When the band of the umbrella of CH3 bonded to Si (3 modes per cell) at the reacting site before the step O-SiMe3* + GaMe3 → O-GaMe2* + SiMe4 (earlier: SiMe3(NMe2) binds at O-H and loses NMe2 as HNMe2) on α-cristobalite SiO2(101) with a single-silanol density of 4.9 nm⁻² (1.6 nm² supercell) is calculated with DFT-PBEsol (remark: such values missed their lab check in r2SCAN+rVV10), the harmonic wavenumber (intensity-weighted mean) is 1216 cm-1. When the band of the Hf-Cl stretch of Cl bonded to Hf (mixed with the antisymmetric Hf-O stretch of OH bonded to two Hf; 2 modes per cell) at the reacting site before the step O-HfCl3* + H2O → O-HfCl2(OH)* + HCl (earlier: HfCl4 binds at O-H and loses Cl as HCl) on amorphous HfO2 with 6.7 OH per nm² (1.2 nm² cell) is calculated with rev-vdW-DF2 (remark: such values missed their lab check in r2SCAN+rVV10; one small patch, and a learned potential made the glass; less sure, as it couples to atoms that were held), the harmonic wavenumber (intensity-weighted mean) is 363 cm-1.